{"formula": "intermetallic Zr₄Re₃", "sg": "P6/mmm, No. 191", "xc": "phonons alone in r²SCAN, at 300 K", "mean free path of electrons at 300 K [nm]": 5.3}
{"formula": "Y₂CI", "sg": "P6₃/mmc, No. 194", "xc": "phonons alone in PBEsol, at 300 K", "mean free path of electrons at 300 K [nm]": 5.3}
{"formula": "Sc₃CS₂", "sg": "P-3m1, No. 164", "xc": "phonons alone in PBEsol, at 300 K", "mean free path of electrons at 300 K [nm]": 8.5}
{"formula": "scandium palladium hydride ScPd₅H₄", "sg": "Cmmm, No. 65", "xc": "phonons alone in PBEsol, at 300 K", "mean free path of electrons at 300 K [nm]": 7.5}
{"formula": "ScCuSiH", "sg": "P-6m2, No. 187", "xc": "phonons alone in PBEsol, at 300 K", "mean free path of electrons at 300 K [nm]": 7.6}
{"formula": "lanthanum palladium aluminum germanide La₃PdAl₃Ge₂", "sg": "P-62m, No. 189", "xc": "phonons alone in PBEsol, at 300 K", "mean free path of electrons at 300 K [nm]": 3.8}
{"formula": "YbBi2", "sg": "Cmcm", "xc": "phonons alone in PBEsol, at 300 K", "mean free path of electrons at 300 K [nm]": 8.5}
{"formula": "potassium palladium hydride KPdH₂", "sg": "P4/mmm, No. 123", "xc": "phonons alone in PBEsol, at 300 K", "mean free path of electrons at 300 K [nm]": 38.6}
{"formula": "BaPt", "sg": "P63/mmc", "xc": "phonons alone in PBEsol, at 300 K", "mean free path of electrons at 300 K [nm]": 19.7}
{"formula": "intermetallic CaAuIn₂", "sg": "Cmcm, No. 63", "xc": "phonons alone in r²SCAN, at 300 K", "mean free path of electrons at 300 K [nm]": 14.6}
{"formula": "LiLaSbAs", "sg": "P4/nmm", "xc": "phonons alone in PBEsol, at 300 K", "mean free path of electrons at 300 K [nm]": 24.3}
{"formula": "LaBiTe", "sg": "P4/nmm", "xc": "phonons alone in PBEsol, at 300 K", "mean free path of electrons at 300 K [nm]": 14.2}